We ran HSE06-D3(BJ)//r²SCAN+rVV10 with a ωB97M-V cluster correction on the etch step (*O)3Si(OH) + H2O(g) → (*O)2Si(OH)2 + *OH (H2O breaking the Si-O back bond) on α-cristobalite SiO<sub>2</sub>(101) with 4.9 NH<sub>2</sub> per 100 Å² (1.63 nm² cell) (remark: r2SCAN+rVV10 missed its lab check on barriers; a higher saddle may lie on the way; the surface is metastable, as it has a lower form) and found that its activation energy from the adsorbed state is 1.85 eV, its transition-state energy relative to the separated reactants is 1.33 eV and its E<sub>a</sub>,rev is 1.34 eV.